1. Cu3SbS4 (Pmn21), As substituting for S (site 2 of 3), 1 in 16: PBEsol average DOS within approximately ±0.4 eV of the Fermi level 0.371 states/eV per atom
2. Sc$_{6}$MnBi$_{2}$ (P-62m, #189), silicon on the bismuth site, 25% Si doping: HSE12s average DOS within approximately ±0.4 eV of the Fermi level 0.337 states/eV per atom, spin polarization near the Fermi level 26.78 %, total magnetization of the cell 2.369 Bohr magnetons, largest on-site spin moment 4.318 Bohr magnetons
3. LaYS$_{2}$ (R-3m, #166), neutral lanthanum-site vacancy, supercell size: 28 atoms: optB88-vdW average DOS within approximately ±0.4 eV of the Fermi level 0.456 states/eV per atom
4. rhombohedral LaNiO$_{3}$: MS-PBEl average DOS within approximately ±0.4 eV of the Fermi level 0.269 states/eV per atom
5. Y$_{5}$S$_{7}$ (C2/m, #12), neutral yttrium-site vacancy (site 3 of 3), supercell size: 36 atoms: r2SCAN+rVV10 average DOS within approximately ±0.4 eV of the Fermi level 0.003 states/eV per atom
6. PdNi$_{5}$Te$_{6}$Se$_{2}$ (R3m, #160): PBEsol average DOS within approximately ±0.4 eV of the Fermi level 0.599 states/eV per atom, ΔH$_{mix}$ relative to PdNi$_{5}$Se$_{8}$ (F-43m) and PdNi$_{5}$Te$_{8}$ (F-43m) 12.11 meV atom⁻¹
7. (11-20) SrPdSb surface (P6$_{3}$/mmc, #194), 6.7 Å thick layer: HSE06 average DOS within approximately ±0.4 eV of the Fermi level 0.651 states/eV per atom
8. LaRhPdGa$_{2}$ (I-4m2, #119), lithium on the palladium site, 1 out of 5: r2SCAN+SOC average DOS within approximately ±0.4 eV of the Fermi level 0.625 states/eV per atom
9. Mn$_{6}$B$_{2}$Si (Immm, #71): r²SCAN average DOS within approximately ±0.4 eV of the Fermi level 1.023 states/eV per atom
10. Ta$_{2}$WS$_{5}$Se (Cm, #8), tellurium on the sulfur site (site 3 of 3), 1 out of 20: r2SCAN+SOC average DOS within approximately ±0.4 eV of the Fermi level 0.474 states/eV per atom
11. TaFe$_{3}$ (Pm-3m, #221): r²SCAN average DOS within approximately ±0.4 eV of the Fermi level 0.832 states/eV per atom, spin polarization near the Fermi level -85.31 %, largest on-site spin moment 1.962 Bohr magnetons
12. Zr$_{4}$PtAg (P4/mmm, #123), neutral silver-on-zirconium antisite (14-fold site), supercell size: 24 atoms: HSE06 average DOS within approximately ±0.4 eV of the Fermi level 0.584 states/eV per atom
13. Sc$_{2}$Pd$_{2}$Sn (P4/mbm, #127): LDA average DOS within approximately ±0.4 eV of the Fermi level 0.530 states/eV per atom
14. ScIr$_{2}$Ga$_{4}$ (R-3m, #166), zinc on the gallium site (10-fold site), 1 out of 16: HSE06 average DOS within approximately ±0.4 eV of the Fermi level 0.360 states/eV per atom
15. Sc2MnGe2 (P4/mbm): r2SCAN+rVV10 (remark: not the ground state) average DOS within approximately ±0.4 eV of the Fermi level 0.552 states/eV per atom, spin polarization near the Fermi level -14.36 %, largest on-site spin moment 3.888 Bohr magnetons
16. CeCr$_{2}$CSi$_{2}$ (P4/mmm, #123), neutral silicon-on-carbon antisite, supercell size: 24 atoms: r²SCAN average DOS within approximately ±0.4 eV of the Fermi level 1.058 states/eV per atom